At the r²SCAN level, CoMn$_{2}$Te$_{4}$ (C2/m, no. 12) shows a log-log slope of magnetic moment versus volume of 0.53 and a bulk modulus B of 56.7 GPa. At the r²SCAN level, HfTiRuIr (F$\bar{4}$3m, no. 216) shows a log-log slope of magnetic moment versus volume of 6.39 and a bulk modulus B of 213 GPa. At the r²SCAN level, LaZrNi$_{10}$ (Pmmm, no. 47) shows a log-log slope of magnetic moment versus volume of 1.47 and a bulk modulus B of 167 GPa. According to r²SCAN, Nb$_{3}$V$_{3}$Sn$_{2}$ (R32, no. 155) has a log-log slope of magnetic moment versus volume of 5.82 and a bulk modulus B of 145 GPa. According to r²SCAN, Ti4SnSe8 (R-3m) has a log-log slope of magnetic moment versus volume of 1.14 and a bulk modulus B of 35.2 GPa. At the r²SCAN level, La$_{2}$FeNiSi$_{4}$ (Amm2, no. 38) shows a log-log slope of magnetic moment versus volume of 1.39 and a bulk modulus B of 104 GPa. According to r²SCAN+U, BiMnSnO6 (Pc) has a log-log slope of magnetic moment versus volume of 0.19 and a bulk modulus B of 160 GPa. According to r²SCAN+U, Ag$_{2}$Co$_{3}$(P$_{2}$O$_{7}$)$_{2}$ (P$\bar{1}$, no. 2) has a log-log slope of magnetic moment versus volume of 0.02 and a bulk modulus B of 102 GPa. At the r²SCAN level, Fe2VGa (Fm-3m) shows a log-log slope of magnetic moment versus volume of 1.79 and a bulk modulus B of 159 GPa. According to r²SCAN+rVV10, Ba$_{2}$SrInO (P4/mmm, no. 123) has a log-log slope of magnetic moment versus volume of 0.61 and a bulk modulus B of 38.3 GPa. At the r²SCAN level, Mn$_{2}$MoSe$_{4}$ (P1, no. 1) shows a log-log slope of magnetic moment versus volume of 0.74 and a bulk modulus B of 31.7 GPa. At the r²SCAN level, Sc$_{4}$CoRu$_{2}$In (R$\bar{3}$m, no. 166) shows a log-log slope of magnetic moment versus volume of 2.06 and a bulk modulus B of 115 GPa. According to r²SCAN, Sc5Zn3 (P4/mmm) has a log-log slope of magnetic moment versus volume of -0.32 and a bulk modulus B of 71.5 GPa. At the r²SCAN level, Ta$_{2}$CrB$_{6}$ (P6/mmm, no. 191) shows a log-log slope of magnetic moment versus volume of 1.61 and a bulk modulus B of 268 GPa. At the r²SCAN level, YTi$_{6}$Ge$_{4}$ (R$\bar{3}$m, no. 166) shows a log-log slope of magnetic moment versus volume of 1.74 and a bulk modulus B of 115 GPa. At the r²SCAN level, Sc$_{3}$PTe (P2$_{1}$/m, no. 11) shows a log-log slope of magnetic moment versus volume of 1.18 and a bulk modulus B of 79.4 GPa. According to r²SCAN, Sc$_{2}$TiAuO (P4/mmm, no. 123) has a log-log slope of magnetic moment versus volume of 2.24 and a bulk modulus B of 138 GPa. At the r²SCAN level, Ti$_{3}$Co$_{5}$ (Cmmm, no. 65) shows a log-log slope of magnetic moment versus volume of 1.66 and a bulk modulus B of 171 GPa. According to r²SCAN, HfNb$_{2}$Mn$_{3}$ (P4/mmm, no. 123) has a log-log slope of magnetic moment versus volume of 19.2 and a bulk modulus B of 200 GPa. According to r²SCAN, Pt$_{2}$NiSn (P4/mmm, no. 123) has a log-log slope of magnetic moment versus volume of 3.58 and a bulk modulus B of 206 GPa. According to r²SCAN, WNi$_{4}$Pt (F$\bar{4}$3m, no. 216) has a log-log slope of magnetic moment versus volume of 3.63 and a bulk modulus B of 275 GPa. According to r²SCAN, La$_{4}$Co$_{3}$C$_{5}$ (C2/m, no. 12) has a log-log slope of magnetic moment versus volume of 2.83 and a bulk modulus B of 88.6 GPa. According to r²SCAN, V$_{3}$Rh$_{2}$Ir (Cmmm, no. 65) has a log-log slope of magnetic moment versus volume of 6.02 and a bulk modulus B of 233 GPa. At the r²SCAN level, Y$_{8}$Sn$_{5}$P (I$\bar{4}$, no. 82) shows a log-log slope of magnetic moment versus volume of 2.15 and a bulk modulus B of 64.3 GPa. According to r²SCAN, Ti2Co3Ir3 (Pmmm) has a log-log slope of magnetic moment versus volume of 2.13 and a bulk modulus B of 217 GPa. At the r²SCAN level, HfTiCoIn (P4mm) shows a log-log slope of magnetic moment versus volume of 0.91 and a bulk modulus B of 122 GPa. According to r²SCAN, NbCoRh (Cmcm, no. 63) has a log-log slope of magnetic moment versus volume of 5.21 and a bulk modulus B of 209 GPa. According to r²SCAN, Sr$_{2}$ScO$_{4}$ (I4/mmm, no. 139) has a log-log slope of magnetic moment versus volume of 0.30 and a bulk modulus B of 110 GPa. At the r²SCAN level, CeNi2Al5 (Immm) shows a log-log slope of magnetic moment versus volume of 1.06 and a bulk modulus B of 100 GPa. At the r²SCAN level, AgGeIrO$_{6}$ (C2/c, no. 15) shows a log-log slope of magnetic moment versus volume of 1.08 and a bulk modulus B of 94.6 GPa. According to r²SCAN, Ti$_{4}$NbZn$_{3}$ (Pmmm, no. 47) has a log-log slope of magnetic moment versus volume of 2.05 and a bulk modulus B of 120 GPa. According to r²SCAN, Y$_{2}$NiIr$_{4}$Ge$_{3}$ (P$\bar{4}$m2, no. 115) has a log-log slope of magnetic moment versus volume of 10.7 and a bulk modulus B of 178 GPa.